Calculated properties

Task: estimate the r2SCAN result for an In atom (bonded to 5 O; 2.48 Å from the defect) at an O vacancy holding one H (charge -1; as H on metal; the missing O was bonded to 4 In; nearest metals In at 2.0 Å, In at 2.0 Å, In at 2.5 Å, In at 2.5 Å and Zn at 3.4 Å) in amorphous InGaZnO_x (In/Ga/Zn molar ratio 10/1/1) (remark: such values missed their lab check, which had only other elements; a learned potential made the glass; it may ionize in a larger cell; metals trap two of the electrons, and in HSE06 such forms are almost never as stable as charge +1).
Answer: quadrupole coupling C_Q of ¹¹⁵In -354 MHz and field-gradient asymmetry η 0.31

Q: What does r2SCAN give for an In atom (bonded to 5 O at 2.05 to 2.20 Å) in amorphous In-Zn oxide (In:Zn = 5:1) (defect-free, quenched sample 5) (remark: such values missed their lab check, which had only other elements; a learned potential made the glass)?
A: The quadrupole coupling C_Q of ¹¹⁵In is 336 MHz and the field-gradient asymmetry η is 0.37.

Q: What does r2SCAN give for an In atom (bonded to 6 O at 2.09 to 2.40 Å) in amorphous In-Zn oxide (In:Zn = 2:1) (defect-free, quenched sample 6) (remark: such values missed their lab check, which had only other elements; a learned potential made the glass)?
A: The quadrupole coupling C_Q of ¹¹⁵In is -271 MHz and the field-gradient asymmetry η is 0.71.

Q: What does r2SCAN give for an In atom (bonded to 6 O at 2.10 to 2.33 Å) in amorphous InGaZnO_x (In/Ga/Zn molar ratio 5/1/3) (defect-free, quenched sample 6) (remark: such values missed their lab check, which had only other elements; a learned potential made the glass)?
A: The quadrupole coupling C_Q of ¹¹⁵In is 162 MHz and the field-gradient asymmetry η is 0.87.